First-principles data

Q: What does PBEsol give for La2ZnIn in Pmm2 (remark: without LO-TO splitting)?
A: The maximum zone-center phonon frequency (no LO-TO splitting) is 148 cm-1.

Q: What does rVV10 give for SbS2 in C2/m (biaxial ε_∥ = -0.5%, (001) plane)?
A: The volume per atom is 24 Å³/atom.

Q: What does PET-OMat-S (machine-learned potential) give for Al3Co4La in R-3m (remark: without LO-TO splitting)?
A: The maximum zone-center phonon frequency (no LO-TO splitting) is 384 cm-1.

Task: estimate the r²SCAN-L result for NiMo2Si2 in P4/mbm.
Answer: volume per atom 13 Å³/atom

Task: estimate the PBE0 result for MgO in Fm-3m (+0.8% uniaxial strain along [110]).
Answer: computed lowest direct band-gap energy E_dir 7.150 eV
Measurements on unstrained MgO (cubic, Fm-3m) find a band gap of 7.5 eV.

Task: estimate the rVV10 result for ZrTiSeTe3 in P3m1 (remark: without LO-TO splitting).
Answer: maximum zone-center phonon frequency (no LO-TO splitting) 245 cm-1

Q: What does PBEsol give for Rb4TeHI in I4mm?
A: The C33 is 24.40 GPa, the C44 is 5.49 GPa, the ω_max(Γ) of the simulation cell is 652.8 cm-1, the Voigt-Reuss-Hill Poisson ratio ν_VRH is 0.275, the polycrystalline P-wave velocity is 2.431 km/s and the S-wave velocity of the polycrystalline material is 1.354 km/s.

Q: What does LDA give for Sn4Sr in I4/mmm?
A: The near-Fermi-level density of states (DOS, window half-width ≈ 0.2 eV) is 0.488 states/eV per atom.

Q: What does r2SCAN give for ScGd3O in Pm-3m (under 6 GPa) (remark: not the ground state)?
A: The lowest optical phonon frequency at Γ (imaginary shown as negative) is 97.22 cm-1.

Task: estimate the PET-MAD-S 1.6 (machine-learned potential) result for CuLa4Mg in P4/mmm (remark: doubtful: it relaxed to a cell whose proportions differ from the given one's by over 8%).
Answer: lowest optical phonon frequency at Γ (imaginary shown as negative) 40.38 cm-1

Task: estimate the MACE-MPA-0 (machine-learned potential) result for CdZnAg2 in I-4m2.
Answer: lowest optical phonon frequency at Γ (imaginary shown as negative) 68.23 cm-1

Task: estimate the PBEsol result for LaBa in P-3m1.
Answer: formation enthalpy 0.1 eV per atom